Computed values

formula	symmetry	case	theory	remark	result
Ti5Si3	P63/mcm	He bound to the Si vacancy	PBEsol on rescaled r2SCAN geometries	not checked against measurements	log₁₀ c_v for 50% He trapping at 100 °C (c_v in vacancies per host atom) -13.1; log₁₀ c_v for 50% He trapping at 400 °C (c_v in vacancies per host atom) -7.7; log₁₀ c_v for 50% He trapping at 800 °C (c_v in vacancies per host atom) -5.2
amorphous indium gallium oxide with an atomic In:Ga ratio of 1:5	-	O atom (bonded to 1 In and 2 Ga; 3.55 Å from the defect) at interstitial H (charge +1; as a hydroxyl; nearest metals Ga at 2.5 Å, In at 2.6 Å, Ga at 2.6 Å, Ga at 2.7 Å and In at 2.8 Å)	DFT-r2SCAN	not checked against measurements; a learned potential made the glass; without the cell's charged background, about 0.2 eV higher per unit of positive charge; with the core hole its sign may differ	initial-state ΔBE(O 1s) vs. the O mean in the defect-free film -0.34 eV; initial-state ΔBE(O 1s) vs. the same atom without the defect 0.00 eV
monoclinic HfO2	-	Ba atom occupying a Hf lattice site paired with a Ta atom occupying a Hf lattice site (BaHf–TaHf), ground-state configuration in each charge state	DFT-r2SCAN	the supercell may bias an open shell's anisotropy; not checked against measurements	strain derivative of the defect formation energy, dE_f/dε, for biaxial tension in the (001) plane, q = -2, E_F at the VBM -399 meV/%; formation energy strain slope, uniaxial tension ∥ [100], q = -2, E_F − E_VBM = 0 -192 meV/%
alpha-Al2O3	-	C atom occupying an Al lattice site paired with a missing O atom (CAl–VO), spin-polarized, total moment 1 μB at charge state 0 and 2 μB at charge state -1	HISS	it has rearranged away from the named sites; one charge is never the lowest (negative U); the same atoms are lower as another defect; other motions may carry the capture; the carrier changes its orbital on the way; one vibration describes it poorly; such barriers missed their lab check, and real ones can be far lower	Marcus hole-capture barrier, q = -1 0.26 eV
amorphous InGaZnO4 with 6.9 OH per nm²	-	band of the O-H stretch of OH bonded to Ga and In (one mode per cell) at the reacting site before the step O-H* + O-HfCl3* → (O)2HfCl2* + HCl (earlier: HfCl4 binds at O-H and loses Cl as HCl), 1.2 nm² cell	DFT-PBEsol	not checked against measurements; one small patch, and a learned potential made the glass	IR band intensity per simulation cell (electric field along the surface normal) 23 km/mol
zinc-blende BN	-	Co atom occupying a B lattice site (CoB), spin-polarized, total moment 1 μB at charge state +1 and 2 μB at charge state 0	r2SCAN + one-dimensional multiphonon theory with HSE06 coupling	the carrier changes its orbital on the way; from an extrapolated curve; such values missed their lab check badly, and real capture can be far faster	direct nonradiative multiphonon hole capture cross section at T = 300 K, initial charge state 0 1.6e-16 cm²
Ga3AlP4	P-43m	Br atom occupying a P lattice site (BrP), alloy with ordered site occupancies	DFT-r2SCAN	-	unpaired-electron count n_unp at a net charge of +2 0.0; unpaired-electron count n_unp at a net charge of +1 1; unpaired-electron count n_unp at a net charge of 0 0.0; Br site-projected magnetic moment inside the PAW augmentation sphere, defect charge +1 0.01 μB
bond-breaking step CH2CH* → CH2* + CH* on the Al/Cu-terminated (101) slab of θ-CuAl2	-	-	harmonic transition-state theory on r2SCAN+rVV10//rev-vdW-DF2	the same calculation in rev-vdW-DF2 missed its lab check on barriers; the barrier may be too low, as DFT didn't follow the whole path	log10 k_fwd (s⁻¹) at 200 °C -1.1; log10 k_fwd (s⁻¹) at 300 °C 1.3; log10 k_fwd (s⁻¹) at 400 °C 3.0; log10 k_b (s⁻¹ per site, unit coverages) at 300 °C 6.6
a single W adatom on Cu(110) under 3% of biaxial tension	-	-	r2SCAN+rVV10	the adatom is metastable, as it's lower once it enters or rearranges the surface; functionals disagree on its spin	energy change on exchange with a surface atom -0.943 eV
gas-phase ligand exchange Mo((CH3)3CN)2(N(CH3)2)2 + AlH3 → MoH((CH3)3CN)2(N(CH3)2) + AlH2(N(CH3)2)	-	-	transition-state theory with Eckart tunneling on ωB97M-V//ωB97X-D3(BJ) (ωB97X-V for some structures)	not checked against measurements; in ωB97M-V at 300 °C it's limited by collisions, so only an upper bound; overstated, as the saddle lies below the reactants; the pair may be trapped as a complex	log10 of the high-pressure-limit rate constant (cm³ molecule⁻¹ s⁻¹) at 100 °C -9.4; log10 of the high-pressure-limit rate constant (cm³ molecule⁻¹ s⁻¹) at 200 °C -9.3; log10 of the high-pressure-limit rate constant (cm³ molecule⁻¹ s⁻¹) at 300 °C -9.3; log10 of the high-pressure-limit rate constant (cm³ molecule⁻¹ s⁻¹) at 400 °C -9.3
amorphous In-Ga-Zn oxide (In:Ga:Zn = 4:1:1)	-	O atom (bonded to 3 In and 1 Zn; to 2 In and 1 Zn without the defect; 3.06 Å from the defect) at an O vacancy with one H 4.0 Å away (charge -1; as H on metal; the missing O was bonded to 4 In; the metals nearest to the vacant site are In at 1.7 Å, In at 1.9 Å, In at 2.0 Å, Zn at 3.7 Å and Ga at 3.8 Å)	HSE06 on r2SCAN geometries	such values missed their lab check; a learned potential made the glass; metals trap two of the electrons, and in HSE06 such forms are almost never as stable as charge +1	oxygen-17 quadrupolar coupling C_Q 3.47 MHz
the gas-phase abstraction Ti(N(CH3)2)2Cl2 + CH3 → Ti(CH3NCH2)(N(CH3)2)Cl2 + CH4	-	-	transition-state theory with Eckart tunneling on PW6B95-D3(BJ)//ωB97X-D3(BJ)	not checked against measurements	log10 of the high-pressure-limit rate constant (cm³ molecule⁻¹ s⁻¹) at 100 °C -16.0; log10 of the high-pressure-limit rate constant (cm³ molecule⁻¹ s⁻¹) at 200 °C -15.5; log10 of the high-pressure-limit rate constant (cm³ molecule⁻¹ s⁻¹) at 300 °C -15.1; log10 of the high-pressure-limit rate constant (cm³ molecule⁻¹ s⁻¹) at 400 °C -14.9
WSi2	I4/mmm	interstitial W (W_i)	r2SCAN + transition-state theory with r2SCAN vibrations	this method missed its lab check on diffusion in compounds; its lowest form is W on Si's site plus Si interstitial; a lower path may exist	log10 of the defect diffusion coefficient along the c axis in cm²/s at 300 °C -27.3
CoCl2(g) + CH3CH(CH3)OH(g) → Co(CH3CH(CH3)O)Cl(g) + HCl(g)	-	-	PBE0-D3(BJ)//ωB97X-D3(BJ)	the same calculation in ωB97M-V missed its lab check on transition metals' reaction enthalpies	enthalpy of reaction at 298 K 57.2 kJ mol⁻¹
amorphous gallium zinc oxide with an atomic Ga:Zn ratio of 1:2	-	Zn atom (bonded to 4 O; 3.72 Å from the defect) at interstitial H (charge -1; as H on metal; nearest metals Zn at 1.7 Å, Zn at 1.7 Å, Zn at 2.6 Å, Ga at 2.7 Å and Zn at 2.7 Å)	LAK on r2SCAN geometries	such values missed their lab check; a learned potential made the glass; usually not the lowest form at this charge	⁶⁷Zn NMR quadrupolar coupling parameter C_Q 18.4 MHz
single O adatom on the Ir(110) surface	-	-	RPBE	the same calculation in r2SCAN+rVV10 missed its lab check on barriers	adatom migration barrier for hopping in the most favourable direction 0.678 eV; ΔE_hop, second easiest direction 1.098 eV